Calculated properties

We ran DFT (r2SCAN) on an O atom (bonded to 3 Ga; 3.98 Å from the defect) at interstitial H (charge +1; as a hydroxyl; nearest metals Zn at 2.4 Å, Ga at 2.5 Å, Zn at 2.6 Å, Ga at 2.6 Å and Zn at 2.8 Å) in amorphous Ga-Zn mixed oxide with a molar Ga-to-Zn ratio of 1:5 (remark: such values missed their lab check; a learned potential made the glass) and found that its nuclear quadrupole coupling constant C_Q of ¹⁷O is 4.36 MHz and its EFG tensor asymmetry is 0.44.
When an O atom (bonded to 3 Ga; 3.69 Å from the defect) at an O vacancy holding one H (charge -1; as H on metal; the missing O was bonded to 3 Ga; nearest metals Ga at 1.9 Å, Ga at 1.9 Å, Ga at 2.0 Å, Ga at 2.6 Å and Ga at 3.2 Å) in Ga2O3 with an amorphous structure is calculated with HSE06 on r2SCAN geometries (remark: such values missed their lab check; a learned potential made the glass; metals trap two of the electrons), the nuclear quadrupole coupling constant C_Q of ¹⁷O is 4.99 MHz.
We ran DFT (r2SCAN) on an O atom (bonded to 3 Zn; 3.14 Å from the defect) at an O vacancy holding two H (charge 0; as two H on metals; the missing O was bonded to 1 Ga and 3 Zn; nearest metals Zn at 2.0 Å, Ga at 2.2 Å, Zn at 2.3 Å, Zn at 2.3 Å and Ga at 3.3 Å) in amorphous Ga-Zn oxide (Ga:Zn = 1:2) (remark: such values missed their lab check; a learned potential made the glass) and found that its nuclear quadrupole coupling constant C_Q of ¹⁷O is 4.25 MHz and its EFG tensor asymmetry is 0.81.
When an O atom (bonded to 2 Ga and 1 Zn; 3.35 Å from the defect) at an O vacancy (charge 0; the missing O was bonded to 1 Ga and 3 Zn; nearest metals Zn at 1.5 Å, Zn at 1.6 Å, Zn at 1.9 Å, Ga at 1.9 Å and Zn at 3.7 Å) in amorphous Ga-Zn mixed oxide with a molar Ga-to-Zn ratio of 1:1 is calculated with HSE06 on r2SCAN geometries (remark: such values missed their lab check; a learned potential made the glass), the nuclear quadrupole coupling constant C_Q of ¹⁷O is 5.11 MHz.
When an O atom (bonded to 2 In and 2 Zn; 3.29 Å from the defect) at an O vacancy (charge +2; the missing O was bonded to 2 In and 2 Zn; nearest metals Zn at 1.8 Å, In at 2.6 Å, Zn at 2.6 Å, In at 2.7 Å and In at 3.4 Å) in non-crystalline In–Ga–Zn oxide with [In]:[Ga]:[Zn] = 2:1:3 is calculated with DFT (r2SCAN) (remark: such values missed their lab check; a learned potential made the glass; includes a lasting rearrangement of the glass), the nuclear quadrupole coupling constant C_Q of ¹⁷O is -2.09 MHz and the EFG tensor asymmetry is 0.85.
We ran LAK on r2SCAN geometries on an O atom (bonded to 2 In and 2 Zn; 3.84 Å from the defect) at an O vacancy with one H 4.0 Å away (charge -1; as H on metal; the missing O was bonded to 4 Zn; the metals nearest to the vacant site are In at 1.9 Å, Zn at 2.0 Å, Zn at 2.0 Å, Zn at 2.0 Å and In at 3.2 Å) in amorphous In-Zn oxide (In:Zn = 1:5) (remark: such values missed their lab check; a learned potential made the glass; it may ionize in a larger cell; metals trap two of the electrons, and in HSE06 such forms are almost never as stable as charge +1) and found that its nuclear quadrupole coupling constant C_Q of ¹⁷O is -2.64 MHz.
We ran HSE06 on r2SCAN geometries on an O atom (bonded to 2 In and 1 Zn; 3.09 Å from the defect) at an O vacancy (charge 0; the missing O was bonded to 1 In and 2 Ga; nearest metals Ga at 1.7 Å, Ga at 1.8 Å, In at 2.6 Å, In at 3.2 Å and Zn at 3.5 Å) in non-crystalline In–Ga–Zn oxide with [In]:[Ga]:[Zn] = 2:3:1 (remark: such values missed their lab check; a learned potential made the glass) and found that its nuclear quadrupole coupling constant C_Q of ¹⁷O is 3.32 MHz.
We ran LAK on r2SCAN geometries on an O atom (bonded to 4 In; 3.11 Å from the defect) at interstitial H (charge -1; as H on metal; nearest metals Zn at 1.8 Å, In at 1.9 Å, Ga at 2.6 Å, Ga at 3.0 Å and In at 3.0 Å) in non-crystalline In–Ga–Zn oxide with [In]:[Ga]:[Zn] = 3:2:1 (remark: such values missed their lab check; a learned potential made the glass; usually not the lowest form at this charge) and found that its nuclear quadrupole coupling constant C_Q of ¹⁷O is 2.34 MHz.
We ran r2SCAN with semicore states on an O atom (bonded to 2 In and 2 Zn at 1.96 to 2.18 Å) in amorphous In-Zn oxide (In:Zn = 1:2) (defect-free, quenched sample 6) (remark: such values missed their lab check; a learned potential made the glass) and found that its nuclear quadrupole coupling constant C_Q of ¹⁷O is -1.36 MHz.
We ran LAK on r2SCAN geometries on an O atom (bonded to 3 In; 2.61 Å from the defect) at interstitial H (charge +1; as a hydroxyl; nearest metals In at 2.4 Å, In at 2.6 Å, Zn at 2.8 Å, In at 2.8 Å and In at 2.8 Å) in amorphous In-Zn mixed oxide with a molar In-to-Zn ratio of 5:1 (remark: such values missed their lab check; a learned potential made the glass) and found that its nuclear quadrupole coupling constant C_Q of ¹⁷O is 4.40 MHz.
We ran DFT (r2SCAN) on an O atom (bonded to 4 In; 2.54 Å from the defect) at an O vacancy with one H 2.0 Å away (charge -1; as H on metal; the missing O was bonded to 3 In and 1 Zn; the metals nearest to the vacant site are Zn at 1.5 Å, In at 2.0 Å, In at 2.3 Å, In at 2.8 Å and In at 3.0 Å) in amorphous In-Zn mixed oxide with a molar In-to-Zn ratio of 1:1 (remark: such values missed their lab check; a learned potential made the glass; it may ionize in a larger cell; metals trap two of the electrons, and in HSE06 such forms are almost never as stable as charge +1; the sign means little, as η is near 1) and found that its nuclear quadrupole coupling constant C_Q of ¹⁷O is -2.18 MHz and its EFG tensor asymmetry is 0.93.
When an O atom (bonded to 2 Ga and 1 Zn; 2.39 Å from the defect) at an O vacancy with one H 2.2 Å away (charge -1; as H on metal; the missing O was bonded to 2 Ga and 1 Zn; the metals nearest to the vacant site are Ga at 1.4 Å, Ga at 1.6 Å, Zn at 2.4 Å, Ga at 2.7 Å and Zn at 3.1 Å) in amorphous Ga-Zn mixed oxide with a molar Ga-to-Zn ratio of 5:1 is calculated with LAK on r2SCAN geometries (remark: such values missed their lab check; a learned potential made the glass; metals trap two of the electrons), the nuclear quadrupole coupling constant C_Q of ¹⁷O is 5.30 MHz.
When an O atom (bonded to 3 In at 2.00 to 2.10 Å) in In2O3 with an amorphous structure (defect-free, quenched sample 7) is calculated with LAK on r2SCAN geometries (remark: such values missed their lab check; a learned potential made the glass), the nuclear quadrupole coupling constant C_Q of ¹⁷O is 4.75 MHz.
When an O atom (bonded to 1 In and 2 Ga; 2.82 Å from the defect) at an O vacancy holding one H (charge -1; as H on metal; the missing O was bonded to 3 Ga; nearest metals Ga at 1.5 Å, Ga at 2.1 Å, Ga at 2.4 Å, Ga at 3.7 Å and Ga at 3.8 Å) in non-crystalline In–Ga–Zn oxide with [In]:[Ga]:[Zn] = 1:4:1 is calculated with DFT (r2SCAN) (remark: such values missed their lab check; a learned potential made the glass; metals trap two of the electrons, and in HSE06 such forms are almost never as stable as charge +1), the nuclear quadrupole coupling constant C_Q of ¹⁷O is 5.23 MHz and the EFG tensor asymmetry is 0.30.
We ran DFT (r2SCAN) on an O atom (neighbours Ga at 1.84 Å (which has 4 O), Zn at 1.95 Å (4 O), In at 2.04 Å (5 O); 2.58 Å from the defect) at interstitial H (charge -1; as H on metal; nearest metals Zn at 1.7 Å, Ga at 1.7 Å, Zn at 2.6 Å, Ga at 3.2 Å and In at 3.3 Å) in non-crystalline In–Ga–Zn oxide with [In]:[Ga]:[Zn] = 1:1:2 (remark: such values missed their lab check; a learned potential made the glass; usually not the lowest form at this charge; includes a lasting rearrangement of the glass) and found that its nuclear quadrupole coupling constant C_Q of ¹⁷O is 4.25 MHz and its EFG tensor asymmetry is 0.47.
We ran HSE06 on r2SCAN geometries on an O atom (bonded to 3 Ga; 2.82 Å from the defect) at an O vacancy holding one H (charge -1; as H on metal; the missing O was bonded to 3 Ga; nearest metals Ga at 1.9 Å, Ga at 2.1 Å, Ga at 2.2 Å, Ga at 3.2 Å and Ga at 3.3 Å) in amorphous In-Ga mixed oxide with a molar In-to-Ga ratio of 1:5 (remark: such values missed their lab check; a learned potential made the glass; metals trap two of the electrons, and in HSE06 such forms are almost never as stable as charge +1) and found that its nuclear quadrupole coupling constant C_Q of ¹⁷O is 4.98 MHz.
We ran DFT (r2SCAN) on an O atom (bonded to 2 In and 1 Zn; 2.77 Å from the defect) at interstitial H (charge -1; as a hydroxyl; nearest metals Zn at 2.4 Å, Zn at 2.5 Å, In at 2.7 Å, In at 2.8 Å and In at 3.0 Å) in amorphous In-Zn mixed oxide with a molar In-to-Zn ratio of 2:1 (remark: such values missed their lab check; a learned potential made the glass; metals trap two of the electrons, and in HSE06 such forms are almost never as stable as charge +1; includes a lasting rearrangement of the glass; the sign means little, as η is near 1) and found that its nuclear quadrupole coupling constant C_Q of ¹⁷O is -2.81 MHz and its EFG tensor asymmetry is 0.99.
When an O atom (bonded to 1 In and 2 Ga; 3.78 Å from the defect) at interstitial H (charge -1; as H on metal; nearest metals In at 1.8 Å, In at 2.1 Å, Ga at 2.7 Å, In at 3.2 Å and Ga at 3.4 Å) in amorphous In-Ga mixed oxide with a molar In-to-Ga ratio of 1:1 is calculated with HSE06 on r2SCAN geometries (remark: such values missed their lab check; a learned potential made the glass; usually not the lowest form at this charge; includes a lasting rearrangement of the glass), the nuclear quadrupole coupling constant C_Q of ¹⁷O is 5.65 MHz.
We ran LAK on r2SCAN geometries on an O atom (bonded to 4 In; 2.64 Å from the defect) at an O vacancy (charge 0; the missing O was bonded to 2 In, 1 Ga and 1 Zn; nearest metals Ga at 1.4 Å, In at 2.0 Å, In at 2.2 Å, Zn at 2.6 Å and Ga at 3.2 Å) in non-crystalline In–Ga–Zn oxide with [In]:[Ga]:[Zn] = 3:1:1 (remark: such values missed their lab check; a learned potential made the glass; it may ionize in a larger cell) and found that its nuclear quadrupole coupling constant C_Q of ¹⁷O is -1.89 MHz.
When an O atom (bonded to 1 In, 1 Ga and 1 Zn at 1.83 to 2.25 Å) in non-crystalline In–Ga–Zn oxide with [In]:[Ga]:[Zn] = 2:1:2 (defect-free, quenched sample 7) is calculated with LAK on r2SCAN geometries (remark: such values missed their lab check; a learned potential made the glass), the nuclear quadrupole coupling constant C_Q of ¹⁷O is 5.37 MHz.
We ran HSE06 on r2SCAN geometries on an O atom (bonded to 3 In and 1 Ga; 3.64 Å from the defect) at an O vacancy holding two H (charge +2; as one H on metal and a hydroxyl; the missing O was bonded to 2 In and 2 Ga; nearest metals Ga at 1.9 Å, In at 2.2 Å, In at 2.3 Å, Ga at 3.3 Å and Ga at 3.5 Å) in amorphous In-Ga oxide (In:Ga = 2:1) (remark: such values missed their lab check; a learned potential made the glass) and found that its nuclear quadrupole coupling constant C_Q of ¹⁷O is 1.50 MHz.
We ran HSE06 on r2SCAN geometries on an O atom (neighbours In at 2.10 Å (which has 5 O), In at 2.18 Å (5 O), In at 2.35 Å (5 O), In at 2.38 Å (5 O); 2.6 Å from the defect) at an O vacancy holding two H (charge 0; as two H on metals; the missing O was bonded to 4 In; nearest metals In at 2.2 Å, In at 2.2 Å, In at 2.2 Å, In at 2.4 Å and In at 3.7 Å) in amorphous In-Ga mixed oxide with a molar In-to-Ga ratio of 3:1 (remark: such values missed their lab check; a learned potential made the glass) and found that its nuclear quadrupole coupling constant C_Q of ¹⁷O is -1.87 MHz and its EFG tensor asymmetry is 0.42.
When an O atom (bonded to 1 Ga and 3 Zn; 2.56 Å from the defect) at interstitial H (charge -1; as a hydroxyl; nearest metals Zn at 2.4 Å, Zn at 2.4 Å, Zn at 2.4 Å, Ga at 2.6 Å and In at 2.7 Å) in non-crystalline In–Ga–Zn oxide with [In]:[Ga]:[Zn] = 1:3:2 is calculated with HSE06 on r2SCAN geometries (remark: such values missed their lab check; a learned potential made the glass; metals trap two of the electrons, and in HSE06 such forms are almost never as stable as charge +1; includes a lasting rearrangement of the glass), the nuclear quadrupole coupling constant C_Q of ¹⁷O is -3.43 MHz.
We ran HSE06 on r2SCAN geometries on an O atom (bonded to 4 In; 3.88 Å from the defect) at an O vacancy with one H 2.6 Å away (charge -1; as H on metal; the missing O was bonded to 3 In and 1 Zn; the metals nearest to the vacant site are Ga at 1.7 Å, In at 1.7 Å, In at 2.5 Å, In at 2.9 Å and Zn at 3.2 Å) in non-crystalline In–Ga–Zn oxide with [In]:[Ga]:[Zn] = 4:1:1 (remark: such values missed their lab check; a learned potential made the glass; metals trap two of the electrons, and in HSE06 such forms are almost never as stable as charge +1) and found that its nuclear quadrupole coupling constant C_Q of ¹⁷O is -2.68 MHz.